First-principles data

When the homogeneous gas reaction in which GeH$_4$ and SiH$_2$Cl$_2$ swap ligands to yield GeH$_3$Cl and SiH$_3$Cl is calculated with r2SCAN-D4//ωB97X-D3(BJ) (remark: not checked against measurements), the activation enthalpy at 298 K (from separated reactants, singlet path) is 176.2 kJ/mol.

We ran r2SCAN on a pair made of a boron atom occupying a silicon lattice site and a carbon atom occupying an oxygen lattice site in α-quartz SiO$_2$ in P3$_2$21 (charge +1, C1 symmetry, atom: the defect's B, with 2 O and 1 C as neighbours) and found that its single-atom (Einstein) wavenumber (stiffest axis, with all other atoms held) is 1215 cm-1, its single-atom (Einstein) wavenumber (middle axis, with all other atoms held) is 1033 cm-1 and its single-atom (Einstein) wavenumber (softest axis, with all other atoms held) is 610 cm-1.

We ran ωB97X-D3(BJ) on gaseous HfCp2Cl⁻ (singlet, anion of: chlorobis(cyclopentadienyl)hafnium) and found that its shortest Hf-C distance (center to ligand) is 2.364 Å, its longest Hf-C distance (center to ligand) is 2.527 Å, its Hf-Cl distance is 2.498 Å, its Cl-Hf-Cp angle is 110 degrees and its Cp-Hf-Cp angle is 139 degrees.

We ran RPBE on PBEsol geometries on substitutional Ti (Rh site) at the 1/2⟨110⟩ dislocation of 60° character in Rh in Fm$\bar{3}$m (b = 1/2⟨110⟩, line direction ⟨110⟩, slip plane (111), defect spacing of 8.0 Å along the line) (remark: the same calculation in r2SCAN missed its lab check in other metals) and found that its binding energy to the dislocation (positive if they attract) is 0.25 eV.

We ran r2SCAN on an O atom (bonded to 2 In and 2 Zn; 3.78 Å from the defect) at an O vacancy (charge 0; the missing O was bonded to 2 In, 1 Ga and 1 Zn; nearest metals Ga at 1.6 Å, In at 1.7 Å, Zn at 2.1 Å, In at 2.5 Å and In at 3.5 Å) in amorphous In-Ga-Zn oxide (In:Ga:Zn = 2:3:1) (remark: not checked against measurements; a learned potential made the glass; with the core hole its sign may differ) and found that its initial-state O 1s binding-energy shift (relative to its element's mean in the defect-free film) is 0.37 eV and its initial-state O 1s binding-energy shift (relative to the same atom without the defect) is 0.04 eV.

We ran collision-limit rate theory on CCSD(T)//ωB97X-D3(BJ) on the gas-phase protolysis AlF3 + CH3OH → Al(CH3O)F2 + HF (remark: the same calculation in ωB97M-V missed its lab check on rates; no saddle was found, and the real rate may be far lower; the pair may be trapped as a complex) and found that its log10 of an upper bound on the rate constant in cm³ molecule⁻¹ s⁻¹ (100 °C, high-pressure limit) is -15.1, its log10 of an upper bound on the rate constant in cm³ molecule⁻¹ s⁻¹ (200 °C, high-pressure limit) is -13.8, its log10 of an upper bound on the rate constant in cm³ molecule⁻¹ s⁻¹ (300 °C, high-pressure limit) is -13.0 and its log10 of an upper bound on the rate constant in cm³ molecule⁻¹ s⁻¹ (400 °C, high-pressure limit) is -12.4.

We ran r2SCAN on wurtzite AlN with In on 25% of the cation sites, with the dopants filling adjacent basal planes in turn (stress-free, Al36In12N48 cell) (remark: not checked against measurements) and found that its lattice constant a is 3.204 Å and its lattice constant c is 5.233 Å.

When w-GaN:Y with Y at 33.3% of cation sites (fully relaxed, single Ga$_{32}$Y$_{16}$N$_{48}$ SQS) is calculated with r2SCAN+rVV10 (remark: not checked against measurements), the longitudinal sound speed along c at open circuit is 6.54 km/s.

We ran PBE0-D3(BJ)/SMD//B3LYP-D4 on the aqueous cleavage of the Si-O bond of Si(CH3)(OH)2-OSiH3 (a cluster model of a low-k organosilicate) by water (helped by NH4⁺) (3 further explicit waters, etchant at 1 mol/L, associative path) (remark: this method missed its lab check) and found that its Gibbs energy barrier at 25 °C (largest rise from the reactants or any minimum reached first) is 104.0 kJ/mol and its log10 of the Eyring rate per bond in s⁻¹ (25 °C, 1 mol/L of etchant) is -5.4.

When AlN (wurtzite), Sr content 4.17% and Ge content 4.17% of cation sites (fully relaxed, single Al$_{44}$Sr$_2$Ge$_2$N$_{48}$ SQS) is calculated with HSE06 (remark: this method missed its lab check), the computed band gap (counting any defect levels) is 4.48 eV.

We ran rev-vdW-DF2 on (CH$_3$)$_3$CN(ads) → CH$_3$C(CH$_2$)(CH$_3$)N(ads) + H(ads) on hexagonal MoSi$_2$(10$\bar{1}$1) (Si termination) (remark: not checked against measurements) and found that its reaction energy (each species adsorbed separately) is 0.22 eV.

We ran DD-r2SCAN on a pair made of a phosphorus atom occupying a silicon lattice site and a fluorine interstitial defect in 4H-SiC in P6$_3$mc (minimum-energy configuration at every charge state) (remark: not checked against measurements) and found that its lowest principal value of the elastic dipole (positive if it expands the crystal) (charge 0) is 7.5 eV, its middle principal value of the elastic dipole (positive if it expands the crystal) (charge 0) is 9.1 eV and its highest principal value of the elastic dipole (positive if it expands the crystal) (charge 0) is 10.2 eV.

When an ordered monolayer of the alkyne C20H38 (R-C≡CH → RCC* + ½ H2, R = octadecyl) on bare Ru(0001) (3.97 molecules per nm², 1 per cell) is calculated with rev-vdW-DF2, the number of gauche bonds in the tails is 0 per cell, the mean number of bonds to the surface is 6 per molecule and the mean bond length from the molecule's C to the surface's Ru is 2.18 Å.

We ran a collision-limit estimate on PBE0-D3(BJ) on the gas-phase reaction TaEt5 → TaEt4 + Et (remark: not checked against measurements) and found that its log10 of an upper bound on the high-pressure rate constant in s⁻¹ (200 °C) is -1.3, its log10 of an upper bound on the high-pressure rate constant in s⁻¹ (300 °C) is 2.6 and its log10 of an upper bound on the high-pressure rate constant in s⁻¹ (400 °C) is 5.2.

We ran HSE06 on r2SCAN geometries on an O atom (bonded to 3 In and 1 Zn; 3.67 Å from the defect) at an O vacancy holding one H (charge +1; as H on metal; the missing O was bonded to 2 In and 2 Zn; nearest metals Zn at 2.0 Å, In at 2.1 Å, In at 2.4 Å, Zn at 2.6 Å and Zn at 3.1 Å) in a-InGaZnO (In:Ga:Zn = 3:1:1) (remark: such values missed their lab check; a learned potential made the glass) and found that its quadrupole coupling C_Q of ¹⁷O is -1.99 MHz.

We ran rev-vdW-DF2 on CCHCHCC* → CHCHC* + C2* on Mo(321) (remark: this method missed its lab check) and found that its activation barrier from the adsorbed reactant is 1.08 eV.